Calculated properties

| formula | symmetry | case | expt. | method | remark | result |
|---|---|---|---|---|---|---|
| In3W | Fm-3m | - | - | DFT-PBE | doubtful: the cell and its end members may not have kept one structure | ΔH_mix from the Im-3m end members W and In 906.2 meV per atom |
| trigonal AlIn3P4 | P3m1, No. 156 | (11-20)-oriented surface, thickness t = 4.1 Å | - | HSE06@PBE | - | valence band maximum below the vacuum level 6.14 eV |
| body-centered cubic Mo | - | (111)-oriented surface, thickness t = 6.3 Å | work function 4.37 eV (single crystal, (111) face, recommended from several methods) | DFT-PBE | - | E_vac − EF 3.92 eV |
| monoclinic ZnCdBe2Te3Se | Cm, No. 8 | (010)-oriented surface, thickness t = 8.2 Å | - | DFT-PBEsol | - | surface energy 0.37 J m⁻² |
| tetragonal γ-AlLiO2 | - | (001)-oriented surface, thickness t = 4.7 Å | - | WC | - | surface energy 1.84 J m⁻² |
| monoclinic ZrHf2S4Se2 | C2/m, No. 12 | - | - | PBE+D3(BJ) | - | hole effective mass (harmonic mean over directions) 0.388 m₀ |
| tetragonal SnSe2 | I-42d, No. 122 | (110)-oriented surface, thickness t = 10.2 Å | - | DFT-PBEsol | - | valence band maximum below the vacuum level 5.91 eV |
| HfTi3O8 | Cmmm | neutral Ti vacancy (site 1 of 2), 24-atom cell | - | DFT-PBE | - | net magnetic moment of the simulation cell (spin only) 3.974 μ_B; maximum local spin moment 0.438 μ_B |
| dhcp Al | - | (0001)-oriented surface, thickness t = 11.8 Å | - | DFT (LDA) | - | mean density of states in a window of roughly ±0.2 eV centred on EF 0.480 states/eV per atom |
| tetragonal TiPbO3 | P4mm, No. 99 | - | electronic permittivity 7 (300 K), refractive index 2.75 (tetragonal, at 589 nm) | DFT-r2SCAN | - | ε∞ (isotropic average) 5.942; polarization-averaged long-wavelength refractive index 2.438 |
| hexagonal GaS | - | atomically thin sheet, layer count 1 | - | PBEsol+D3 | - | electron affinity (EA) 3.84 eV |
| rock-salt InN | Fm-3m | (110) surface, 11.5 Å film | - | PBE+D4 | - | mean density of states in a window of roughly ±0.2 eV centred on EF 0.167 states/eV per atom |
| orthorhombic AgLiF2 | Pmn21, No. 31 | - | - | DFT-PBEsol | doubtful: it includes the strain energy of another functional's geometry | ΔEf -1.97 eV per atom |
| Mg2CdZnO4 | P4/mmm | - | - | PBE+U | doubtful: the gap is so narrow that the bands may be inverted | hole effective mass (harmonic mean over directions) 0.684 m₀ |
| hexagonal WTiN2 | P-6m2, No. 187 | Bi(W) defect, 1 out of 9 | - | DFT-PBEsol | - | a-axis lattice constant 2.883 Å; cell parameter along the c axis 5.574 Å; ⟨d⟩ from the doped site to its 6 NNs 2.365 Å; volumetric strain based on volume per atom 2.996 % |
| In4Ga2P3SbAs2 | Cm | - | - | MACE-MPA-0 (machine-learned potential) | - | bulk elastic modulus 57 GPa |